Simulation summary

When NH₂ on Cl-functionalized α-cristobalite SiO₂(101) (4.9 Cl per nm²) (molecularly adsorbed at 0.61 per nm²) is calculated with r2SCAN+rVV10 (remark: at best metastable, as a reacted form is lower in r2SCAN+rVV10), the E_def,surf is 1.13 eV, the adsorbate deformation energy is 0.06 eV, the interaction energy between the distorted adsorbate and distorted surface is -1.54 eV, the nonlocal correlation contribution to the adsorption energy (dispersion) is -0.13 eV, the ZPE change on adsorption is 0.17 eV and the highest-frequency harmonic mode of the adsorbate is 3579 1/cm.
When SiH₂Cl₂ on the SrO-terminated, hydroxylated tetragonal SrTiO₃(001) surface (3.3 nm⁻² OH bridging two Sr atoms, 3.3 nm⁻² lattice OH) (molecularly adsorbed at 0.83 per nm²) is calculated with r2SCAN+rVV10 (remark: partly dissociated, with a bond stretched by over 18%; the real surface's reconstruction is left out; the surface is metastable, as it has a lower form; at best metastable, as a reacted form is lower in r2SCAN+rVV10; a bond of the surface opens), the E_def,surf is 1.56 eV, the adsorbate deformation energy is 3.67 eV, the interaction energy between the distorted adsorbate and distorted surface is -7.85 eV, the nonlocal correlation contribution to the adsorption energy (dispersion) is -0.38 eV, the ZPE change on adsorption is 0.07 eV and the highest-frequency harmonic mode of the adsorbate is 1964 1/cm.
When GeH₄ on fluorinated rutile TiO₂(110) (5.2 terminal F and 5.2 bridging F per nm²) (molecularly adsorbed at 0.87 per nm²) is calculated with r2SCAN+rVV10 (remark: the surface is metastable, as it has a lower form; at best metastable, as a reacted form is lower in r2SCAN+rVV10), the E_def,surf is 0.00 eV, the adsorbate deformation energy is 0.00 eV, the interaction energy between the distorted adsorbate and distorted surface is -0.18 eV, the nonlocal correlation contribution to the adsorption energy (dispersion) is -0.13 eV, the ZPE change on adsorption is 0.03 eV and the highest-frequency harmonic mode of the adsorbate is 2180 1/cm.
When SiF₂/c-TaN(100), clean surface, distorted (molecularly adsorbed at 0.65 per nm²) is calculated with r2SCAN+rVV10 (remark: the thin slab distorts; the surface is metastable, as it has a lower form; a bond of the surface opens), the E_def,surf is 2.33 eV, the adsorbate deformation energy is 0.10 eV, the interaction energy between the distorted adsorbate and distorted surface is -7.47 eV, the nonlocal correlation contribution to the adsorption energy (dispersion) is -0.22 eV, the ZPE change on adsorption is 0.11 eV and the highest-frequency harmonic mode of the adsorbate is 1058 1/cm.
When HBr/AlN(0001) with OH and H₂O on the top-layer Al atoms in a 3:1 ratio (molecularly adsorbed at 1.00 per nm²) is calculated with r2SCAN+rVV10 (remark: the slab has an unscreened polarization field; the surface is metastable, as it has a lower form; at best metastable, as a reacted form is lower in r2SCAN+rVV10), the E_def,surf is 0.05 eV, the adsorbate deformation energy is 0.00 eV, the interaction energy between the distorted adsorbate and distorted surface is -0.29 eV, the nonlocal correlation contribution to the adsorption energy (dispersion) is -0.12 eV, the ZPE change on adsorption is 0.04 eV and the highest-frequency harmonic mode of the adsorbate is 2428 1/cm.
When Ti(OMe)4 adsorbed on bare monoclinic HfO2(-111) (molecularly adsorbed at 0.76 per nm²) is calculated with r2SCAN+rVV10, the E_def,surf is 2.34 eV, the adsorbate deformation energy is 2.67 eV, the interaction energy between the distorted adsorbate and distorted surface is -8.92 eV and the nonlocal correlation contribution to the adsorption energy (dispersion) is -0.85 eV.
When GeH₄ on 4H-SiC(0001) terminated by one H atom per surface Si atom (molecularly adsorbed at 1.02 per nm²) is calculated with r2SCAN+rVV10, the E_def,surf is 0.00 eV, the adsorbate deformation energy is 0.00 eV, the interaction energy between the distorted adsorbate and distorted surface is -0.13 eV, the nonlocal correlation contribution to the adsorption energy (dispersion) is -0.11 eV, the ZPE change on adsorption is 0.02 eV and the highest-frequency harmonic mode of the adsorbate is 2170 1/cm.
We ran r2SCAN+rVV10 on hexafluorobutadiene adsorbed on bare wurtzite ZnO(10-10) (coverage 0.75 per nm², intact) (remark: a bond of the surface opens) and found that its E_def,surf is 2.27 eV, its adsorbate deformation energy is 4.68 eV, its interaction energy between the distorted adsorbate and distorted surface is -9.24 eV and its nonlocal correlation contribution to the adsorption energy (dispersion) is -0.44 eV.
When Hf(NMe2)4 adsorbed on graphite(0001) (molecularly adsorbed at 0.77 per nm²) is calculated with r2SCAN+rVV10, the E_def,surf is 0.00 eV, the adsorbate deformation energy is 0.09 eV, the interaction energy between the distorted adsorbate and distorted surface is -0.86 eV and the nonlocal correlation contribution to the adsorption energy (dispersion) is -0.65 eV.
We ran r2SCAN+rVV10 on trimethylsilyl chloride on clean Nb(110) (molecularly adsorbed at 0.81 per nm²) (remark: at best metastable, as a reacted form is lower in r2SCAN+rVV10) and found that its E_def,surf is 0.09 eV, its adsorbate deformation energy is 0.19 eV, its interaction energy between the distorted adsorbate and distorted surface is -1.13 eV and its nonlocal correlation contribution to the adsorption energy (dispersion) is -0.44 eV.
We ran r2SCAN+rVV10 on SiMe2(NMe2)2 adsorbed on hydroxylated bixbyite In2O3(111), with 3.4 bridging OH per nm² (coverage 0.56 per nm², intact) and found that its E_def,surf is 0.14 eV, its adsorbate deformation energy is 0.28 eV, its interaction energy between the distorted adsorbate and distorted surface is -1.55 eV and its nonlocal correlation contribution to the adsorption energy (dispersion) is -0.52 eV.
When O₃ on GaN(0001) with a 3/4-monolayer H termination on surface Ga (25% of top Ga uncapped) (molecularly adsorbed at 0.95 per nm²) is calculated with r2SCAN+rVV10 (remark: the gap nearly closes, so it's sensitive to the cell and method; the slab has an unscreened polarization field; at best metastable, as a reacted form is lower in r2SCAN+rVV10; a bond of the surface opens), the E_def,surf is 0.83 eV, the adsorbate deformation energy is 0.38 eV, the interaction energy between the distorted adsorbate and distorted surface is -2.79 eV, the nonlocal correlation contribution to the adsorption energy (dispersion) is -0.23 eV, the ZPE change on adsorption is 0.03 eV and the highest-frequency harmonic mode of the adsorbate is 1042 1/cm.
We ran r2SCAN+rVV10 on WF₆ on fluorinated m-ZrO₂(001) (7.5 bridging F/nm²) (molecularly adsorbed at 0.93 per nm²) and found that its E_def,surf is 1.59 eV, its adsorbate deformation energy is 3.12 eV, its interaction energy between the distorted adsorbate and distorted surface is -6.14 eV and its nonlocal correlation contribution to the adsorption energy (dispersion) is -0.51 eV.
We ran r2SCAN+rVV10 on SiMe3(NMe2) adsorbed on Si(111), with one OH on each top Si atom (molecularly adsorbed at 0.87 per nm²) (remark: an idealized termination) and found that its E_def,surf is 0.24 eV, its adsorbate deformation energy is 0.06 eV, its interaction energy between the distorted adsorbate and distorted surface is -1.05 eV and its nonlocal correlation contribution to the adsorption energy (dispersion) is -0.37 eV.
When SiF₄ adsorbed on single-layer WS₂ without a substrate (molecularly adsorbed at 0.72 per nm²) is calculated with r2SCAN+rVV10, the E_def,surf is 0.00 eV, the adsorbate deformation energy is 0.00 eV, the interaction energy between the distorted adsorbate and distorted surface is -0.25 eV, the nonlocal correlation contribution to the adsorption energy (dispersion) is -0.18 eV, the ZPE change on adsorption is 0.01 eV and the highest-frequency harmonic mode of the adsorbate is 1018 1/cm.
We ran r2SCAN+rVV10 on PH₃ on the fluorinated (111) surface of bixbyite Y₂O₃ carrying 9.3 F atoms per nm² (molecularly adsorbed at 0.52 per nm²) (remark: one of several forms of this termination) and found that its E_def,surf is 0.05 eV, its adsorbate deformation energy is 0.02 eV, its interaction energy between the distorted adsorbate and distorted surface is -0.58 eV, its nonlocal correlation contribution to the adsorption energy (dispersion) is -0.13 eV, its ZPE change on adsorption is 0.06 eV and its highest-frequency harmonic mode of the adsorbate is 2449 1/cm.